Calculated properties

r²SCAN+D3(BJ) predicts that TePCl (P3m1) has a hole effective mass m_h* harmonically averaged over directions of 0.847 m0, a Hill shear modulus of 22.48 GPa, a VRH Young's modulus of 55.72 GPa, a second-order elastic constant C11 of 97.66 GPa and a second-order elastic constant C12 of 21.98 GPa.

rev-vdW-DF2 predicts that In7GaSe4S4 (P3m1) (-1.5% uniaxial strain along [0001]) has a hole effective mass m_h* harmonically averaged over directions of 0.151 m0, an E_strained − E_unstrained of 0.726 meV per atom and an axial stress under uniaxial loading (tensile positive) of -0.530 GPa.

DFT (r2SCAN) predicts that Li2SrCaMg2Si2N6 (C2) has a hole effective mass m_h* harmonically averaged over directions of 1.403 m0.

rev-vdW-DF2 gives C5N4 (R3c) (at 3 GPa) (remark: doubtful) a hole effective mass m_h* harmonically averaged over directions of 2.447 m0.

non-SCC DFTB+LJ (tight binding) gives C18H12N4 (P-1) (+3% biaxial strain in the (001) plane) (remark: doubtful) a hole effective mass m_h* harmonically averaged over directions of 7.018 m0.

rev-vdW-DF2 gives demicheleite-(Br) (BiSBr) (Pnma) (+2.4% biaxial strain in the (010) plane) (remark: doubtful) a hole effective mass m_h* harmonically averaged over directions of 1.109 m0.

rVV10 gives 1T-PtS2 (+3% biaxial strain in the (10-10) plane, other dimensions held) (remark: doubtful) a hole effective mass m_h* harmonically averaged over directions of 0.455 m0.

EV93 predicts that In2Ga2SSe3 (Pm) has a hole effective mass m_h* harmonically averaged over directions of 0.433 m0.